| crystal | symmetry | case | theory | remark | ΔE$_{sub}$ [eV] |
|---|---|---|---|---|---|
| orthorhombic gadolinium aluminate | - | $\mathrm{Ge_{Al}}$ center, site fraction 1/8 | r²SCAN | doubtful: it includes the strain energy of another functional's geometry | 6.83 |
| MgLa$_{3}$Pt$_{2}$AuIn$_{2}$ | Amm2 | $\mathrm{Ge_{In}}$ center, site fraction 1/8 | GGA-PBEsol | - | -0.04 |